{"compound": "Zn3Cd2S5", "space_group": "R3m", "system": "(0001) in-plane biaxial strain of +2.4%", "method": "Stillinger-Weber (force field)", "energy relative to the unstrained cell [meV/atom]": 11.91, "mean in-plane stress, positive in tension [GPa]": 3.587}
{"compound": "Pb2Ti4O9F2", "space_group": "C2/m", "system": "+1.12% shear strain between [010] and [100]", "method": "PET-OMAD-S (machine-learned potential)", "energy relative to the unstrained cell [meV/atom]": 0.258, "shear stress [GPa]": 0.601}
{"compound": "cubic SrTiO3", "space_group": "Pm-3m", "system": "-2% uniaxial strain along [110]", "method": "PBEsol", "energy relative to the unstrained cell [meV/atom]": 4.439, "uniaxial stress, positive in tension [GPa]": -5.987}
{"compound": "Hf2Ge", "space_group": "I4/mcm", "system": "(100) in-plane biaxial strain of +3%", "method": "r²SCAN", "remark": "doubtful", "energy relative to the unstrained cell [meV/atom]": 30.28}
{"compound": "La3FeAl2O9", "space_group": "P-3m1", "system": "+3.6% shear strain between [1-100] and [11-20]", "method": "CHGNet 0.3.0 (machine-learned potential)", "energy relative to the unstrained cell [meV/atom]": 1.863, "shear stress [GPa]": 2.992}
{"compound": "WTe2", "system": "ultrathin sheet, uniaxial strain of +3% parallel to the shortest primitive vector", "method": "Stillinger-Weber (force field)", "energy relative to the unstrained cell [meV/atom]": 8.320, "uniaxial stress, positive in tension [N/m]": 2.374}
{"compound": "tiemannite (HgSe)", "system": "(001) in-plane biaxial strain of +3%", "method": "PBEsol", "energy relative to the unstrained cell [meV/atom]": 5.582, "mean in-plane stress, positive in tension [GPa]": 1.052}
{"compound": "Sn4S5Se3", "space_group": "Cm", "system": "under biaxial strain of -1.5% in the (001) plane, other dimensions fixed", "method": "PBE", "energy relative to the unstrained cell [meV/atom]": 3.367, "mean in-plane stress, positive in tension [GPa]": -1.424}
{"compound": "Al2Ga2InAs5", "space_group": "I-4m2", "system": "(001) in-plane biaxial strain of +2%", "method": "revPBE", "energy relative to the unstrained cell [meV/atom]": 5.747, "mean in-plane stress, positive in tension [GPa]": 1.747}
{"compound": "PbSe", "system": "ultrathin sheet, biaxially strained in plane by +2%", "method": "GFN1-xTB (tight binding)", "energy relative to the unstrained cell [meV/atom]": 10.52, "mean in-plane stress, positive in tension [N/m]": 1.935}
{"compound": "Mo2Ti5C3N4", "space_group": "Cm", "system": "(001) in-plane biaxial strain of -3%", "method": "MACE-MPA-0 (machine-learned potential)", "energy relative to the unstrained cell [meV/atom]": 37.68, "mean in-plane stress, positive in tension [GPa]": -21.37}
{"compound": "BaPSe3", "space_group": "P21/c", "system": "+0.8% axial strain in the [001] direction", "method": "PET-OMat-S (machine-learned potential)", "energy relative to the unstrained cell [meV/atom]": 0.244, "uniaxial stress, positive in tension [GPa]": 0.333}
{"compound": "cubic TiBaO3", "space_group": "Pm-3m", "system": "-0.5% axial strain in the [110] direction", "method": "PBEsol", "energy relative to the unstrained cell [meV/atom]": 0.317, "uniaxial stress, positive in tension [GPa]": -1.474}
{"compound": "CuAu-ordered Ga2PAs", "system": "(001) in-plane biaxial strain of -1%", "method": "PBEsol", "energy relative to the unstrained cell [meV/atom]": 1.859, "mean in-plane stress, positive in tension [GPa]": -1.327}
{"compound": "In2NP", "space_group": "R3m", "system": "(0001) in-plane biaxial strain of +2%", "method": "WC", "energy relative to the unstrained cell [meV/atom]": 7.743, "mean in-plane stress, positive in tension [GPa]": 2.923}
{"compound": "Cu4In3Sn", "space_group": "Pmm2", "system": "+2.4% uniaxial strain along [001], other dimensions held", "method": "r²SCAN", "remark": "doubtful", "energy relative to the unstrained cell [meV/atom]": 4.118}
{"compound": "In4TeSeS2", "system": "ultrathin sheet, +2% in-plane uniaxial strain perpendicular to the shortest lattice vector", "method": "SevenNet-0 (machine-learned potential)", "energy relative to the unstrained cell [meV/atom]": 1.600, "uniaxial stress, positive in tension [N/m]": 0.723}
{"compound": "MgZnO2", "space_group": "Pm", "system": "+2% biaxial strain in the (010) plane", "method": "PET-OMat-S (machine-learned potential)", "energy relative to the unstrained cell [meV/atom]": 5.688, "mean in-plane stress, positive in tension [GPa]": 3.774}
{"compound": "β-NaS", "system": "(11-20) in-plane biaxial strain of +3%", "method": "PET-MAD-S 1.6 (machine-learned potential)", "energy relative to the unstrained cell [meV/atom]": 6.700, "mean in-plane stress, positive in tension [GPa]": 1.536}
{"compound": "1T-SnS2", "system": "+0.75% [11-20]/[0001] shear strain", "method": "LDA", "remark": "doubtful: it includes the strain energy of another functional's geometry", "energy relative to the unstrained cell [meV/atom]": 0.026}
{"compound": "Ti5CN4", "space_group": "R-3m", "system": "(0001) in-plane biaxial strain of +2%", "method": "GFN1-xTB (tight binding)", "energy relative to the unstrained cell [meV/atom]": 10.39, "mean in-plane stress, positive in tension [GPa]": 7.732}
{"compound": "SbGaSe2Te", "system": "sheet, +1% biaxial strain in its plane", "method": "r²SCAN", "remark": "doubtful: it includes the strain energy of another functional's geometry", "energy relative to the unstrained cell [meV/atom]": -2.009}
{"compound": "W3MoO12", "space_group": "Amm2", "system": "-1.2% uniaxial strain along [010]", "method": "r²SCAN", "energy relative to the unstrained cell [meV/atom]": 1.511, "uniaxial stress, positive in tension [GPa]": -2.723}
{"compound": "WNi", "space_group": "P4/mmm", "system": "-2.4% biaxial strain in the (001) plane", "method": "PET-OMat-S (machine-learned potential)", "energy relative to the unstrained cell [meV/atom]": 13.09, "mean in-plane stress, positive in tension [GPa]": -5.787}
{"compound": "Ga3ScO6", "space_group": "R3", "system": "+2.25% axial strain in the [11-20] direction", "method": "MACE-MPA-0 (machine-learned potential)", "energy relative to the unstrained cell [meV/atom]": 3.543, "uniaxial stress, positive in tension [GPa]": 4.850}
{"compound": "cubic CdF2", "system": "(001) in-plane biaxial strain of -3.6%", "method": "PBEsol", "energy relative to the unstrained cell [meV/atom]": 21.68, "mean in-plane stress, positive in tension [GPa]": -7.611}
{"compound": "In2O3", "space_group": "Pbcn", "system": "(001) in-plane biaxial strain of +1.5%", "method": "PBE", "energy relative to the unstrained cell [meV/atom]": 4.375, "mean in-plane stress, positive in tension [GPa]": 3.807}
{"compound": "AlGaInP3", "space_group": "P3m1", "system": "(0001) in-plane biaxial strain of -3%", "method": "RPBE", "energy relative to the unstrained cell [meV/atom]": 21.11, "mean in-plane stress, positive in tension [GPa]": -5.017}
{"compound": "AlGaO3", "space_group": "R3c", "system": "-1% axial strain in the [0001] direction", "method": "SevenNet-l3i5 (machine-learned potential)", "energy relative to the unstrained cell [meV/atom]": 0.965, "uniaxial stress, positive in tension [GPa]": -3.292}
{"compound": "GeSiO4", "space_group": "Cmmm", "system": "+3% axial strain in the [010] direction", "method": "r²SCAN", "remark": "doubtful: it includes the strain energy of another functional's geometry", "energy relative to the unstrained cell [meV/atom]": 13.01}
{"compound": "IrPt2PdSi4", "space_group": "Pm", "system": "+1.5% uniaxial strain along [001]", "method": "MACE-MPA-0 (machine-learned potential)", "energy relative to the unstrained cell [meV/atom]": 1.823, "uniaxial stress, positive in tension [GPa]": 2.613}
{"compound": "Ni2AuIn3", "space_group": "Cmmm", "system": "+1% uniaxial strain along [010]", "method": "PET-OMat-S (machine-learned potential)", "energy relative to the unstrained cell [meV/atom]": 0.561, "uniaxial stress, positive in tension [GPa]": 0.957}